| compound | symmetry | theory | magnetic moment per atom [μB per atom] |
|---|---|---|---|
| CsAgCl2 | #10 | r²SCAN | 0.00 |
| KNa4F5 | C2/m | r²SCAN+U | 0.00 |
| La2N | R-3m | r²SCAN | 0.26 |
| MnFeAsO6 | #113 | r²SCAN | 0.00 |
| Mn5(AsF6)2F18 | P-1 | r²SCAN+U | 0.00 |
| silver iron oxide (AgFeO2) | #122 | r²SCAN+U | 0.00 |
| Ti2VTe | P42/mmc | GGA-PBE | 0.00 |
| MgPt2In | #139 | r²SCAN | 0.00 |
| FeAsSe | P213 | r²SCAN | 0.00 |
| ZrV4N5 | R-3m | GGA-PBE | 0.00 |
| Sc2W3C5 | #194 | GGA-PBE | 0.00 |
| CuC4N3 | #167 | r²SCAN+rVV10 | 0.00 |
| Ba2La2Cu4O9 | #38 | r²SCAN | 0.00 |
| Li2TiN2 | #51 | HSE | 0.00 |
| Hg3Cl2 | #139 | r²SCAN+rVV10 | 0.00 |
| Tl6UO12 | R-3 | r²SCAN | 0.00 |